Computed values

| Formula | Theory | Remark | Result |
|---|---|---|---|
| CoAl on CdTe(001) | r2SCAN with HSE06 band edges | this method failed a lab check: a barrier's change between two contacts on one III–V crystal; this method failed a lab check: a barrier's change between two nitrides or other such compounds on Si or Ge | electron barrier 0.38 eV; hole barrier 0.86 eV |
| Pm-3m ScPt3(111) on P3121 AlAsO4(0001) | r2SCAN+rVV10 | - | shortest distance across 1.99 Å; interface dipole 0.09 eV |
| monoclinic NbSb2 (10-1) deposited on trirutile Bi2MgO6 (101) | r2SCAN+rVV10 with HSE06 band edges | this method failed a lab check: a barrier's change between two metals on one substrate | electron barrier -0.88 eV; hole barrier 1.95 eV |
| orthorhombic BaSi2O5 (100)/tetragonal BaS3 (101) heterojunction | r2SCAN+rVV10 with HSE06 band edges | - | valence offset (film less substrate) -2.14 eV; conduction offset (film less substrate) 2.09 eV |
| monolayer SnO on Hf(10-10) | r2SCAN+rVV10 with HSE06 band edges | the sheet didn't stay whole; this method failed a lab check: a barrier's change between two contacts, against spectra | electron barrier 1.911 eV; hole barrier 2.077 eV |
| tetragonal CdSnP2 (110)/tetragonal InGaAs2 (100) [zincblende (110)] heterojunction | r2SCAN+rVV10 with HSE06 band edges | not checked against measurements | valence offset (film less substrate) -0.48 eV; conduction offset (film less substrate) 0.16 eV |
| β-NaFeO2-type MgSiN2 (100)/In (101) interface | r2SCAN+rVV10 | - | spacing 2.37 Å |
| tetragonal FePt (101) on cubic MgAg (111) | r2SCAN+rVV10 | - | work of separation 2.59 J/m²; shortest distance across 2.66 Å; contact potential 0.87 eV |
| cubic CaTe (100) on monoclinic Ga2S3 (010) | r2SCAN+rVV10 | - | work of separation 0.36 J/m²; shortest distance across 2.60 Å |
| tetragonal ZnGa2S4 (100)/orthorhombic AlInN2 (010) [wurtzite (10-10)] heterojunction | r2SCAN+rVV10 with HSE06 band edges | - | valence offset (film less substrate) -0.11 eV; conduction offset (film less substrate) 0.94 eV |
| tetragonal PtS (112) on monoclinic AlNbO4 (110) | r2SCAN+rVV10 | - | work of separation 0.84 J/m²; shortest distance across 2.09 Å; interface dipole 0.70 eV |
| HfO2 (010) [Pbca] on monoclinic LuNbO4 (010) | r2SCAN+rVV10 | - | work of separation 2.82 J/m²; shortest distance across 2.12 Å; interface dipole 0.32 eV |
| cubic HfW2 (110) on orthorhombic Ca2Ga2O5 (010) | r2SCAN+rVV10 | - | shortest distance across 1.99 Å; interface dipole 0.38 eV |
| CaAu5 deposited on O-terminated diamond (100) | r2SCAN with HSE06 band edges | this method failed its lab check | electron barrier 2.89 eV; hole barrier 2.40 eV |
| fluorite CaF2 (111)/cubic RbCl (100) heterojunction | r2SCAN+rVV10 with HSE06 band edges | - | valence offset (film less substrate) -2.08 eV; conduction offset (film less substrate) 1.12 eV |
| a-Ge0.6Al0.4O1.8 gate dielectric on Si | r2SCAN meta-GGA | a learned potential made the glass; this method failed its lab check | insulator density 3.219 g/cm³; insulator's optical permittivity 2.498 |